At the LDA level, stephanite (Ag5SbS4) (remark: it relaxed far from the starting structure) shows a theoretical band gap of 0.52 eV. Measurements on it find a band gap of 1.6 eV (stephanite).

According to r2SCAN, 2H-MoSe2 has a cohesive energy of 4.31 eV per atom. Measurements on MoSe2 (P63/mmc) find a cohesive energy of 4.55 eV per atom (heats of formation).